## TaFeP (space group Pnma, No. 62), r2SCAN-relaxed structure, b < a < c
HSE06 results
specific Sharvin conductance, (001) plane: 0.193 ×10¹⁵ S/m²
specific Sharvin conductance, (100) plane: 0.162 ×10¹⁵ S/m²
specific Sharvin conductance, (010) plane: 0.232 ×10¹⁵ S/m²
specific Sharvin conductance, (110) plane: 0.212 ×10¹⁵ S/m²
specific Sharvin conductance, (101) plane: 0.184 ×10¹⁵ S/m²
specific Sharvin conductance, (011) plane: 0.226 ×10¹⁵ S/m²

## methylated amorphous SiO₂ with 2.8 × 10¹⁴ Si-CH₃/cm² and 1.4 × 10¹⁴ OH/cm² (SiOCH model), reaction O-[C3H9Si]* + CoCp2 → O-Co(C5H5)* + [C3H9Si]C5H5 (CoCp2 = bis(cyclopentadienyl)cobalt) at a full inhibitor layer of (dimethylamino)trimethylsilane (bound by SiMe3(NMe2) + H* → SiC3H9* + C2H7N; 0.7 per nm²), 1.45 nm² supercell
rev-vdW-DF2//r2SCAN+rVV10 results
remark: not checked against measurements; its electronic state is in doubt; one patch of a glass that a learned potential made; the slab may have a lower form
ΔE, separated reactants → separated products: 2.41 eV